Calculated properties

Formula; Case; Functional; ⟨d⟩ of the stretching bonds [Å]
alpha-cristobalite SiO2 (101) surface carrying 4.9 × 10¹⁴ single silanols/cm²; band of the Si-O stretch of OH bonded to Hf and Si (one mode per cell) at the reacting site before the step O-HfCl3* + H2S → O-HfCl2(SH)* + HCl (earlier: HfCl4 binds at O-H and loses Cl as HCl), 1.6 nm² per periodic cell; rev-vdW-DF2; 1.688